Calculated properties

Zn2SeBr2 (P-4m2)
functional: r2SCAN meta-GGA
optical dielectric constant calculated with r2SCAN: 4.32

YCuS2 (P21/c)
functional: r2SCAN meta-GGA
optical dielectric constant calculated with r2SCAN: 8.47

LiSmS2 (No. 166)
functional: r2SCAN meta-GGA
optical dielectric constant calculated with r2SCAN: 5.55

ordered Rb0.5Na0.5TaO3 (No. 38)
functional: r2SCAN meta-GGA
optical dielectric constant calculated with r2SCAN: 4.74

NaTa(BO3)2 (R-3)
functional: r2SCAN meta-GGA
optical dielectric constant calculated with r2SCAN: 3.24

Lu3InGe4O14 (R-3m)
functional: r2SCAN meta-GGA
optical dielectric constant calculated with r2SCAN: 4.13

RbCaAs (No. 129)
functional: r2SCAN meta-GGA
optical dielectric constant calculated with r2SCAN: 5.21

Sn(NH3)2Br2 (No. 44)
functional: r2SCAN meta-GGA
optical dielectric constant calculated with r2SCAN: 4.04

Th2PON (Amm2)
functional: r2SCAN meta-GGA
optical dielectric constant calculated with r2SCAN: 8.78

Mg2Ga2O5 (No. 12)
functional: r2SCAN meta-GGA
optical dielectric constant calculated with r2SCAN: 3.47

YAgS2 (No. 62)
functional: r2SCAN meta-GGA
optical dielectric constant calculated with r2SCAN: 6.28

KAuTe (No. 51)
functional: r2SCAN meta-GGA
optical dielectric constant calculated with r2SCAN: 5.17

SnMoO4 (No. 88)
functional: r2SCAN meta-GGA
optical dielectric constant calculated with r2SCAN: 6.44

NaSi2P3 (No. 36)
functional: r2SCAN meta-GGA
optical dielectric constant calculated with r2SCAN: 8.99

NbO2I (Ama2)
functional: r2SCAN meta-GGA
optical dielectric constant calculated with r2SCAN: 6.30

Cs2TlBiCl6 (No. 225)
functional: r2SCAN meta-GGA
optical dielectric constant calculated with r2SCAN: 3.64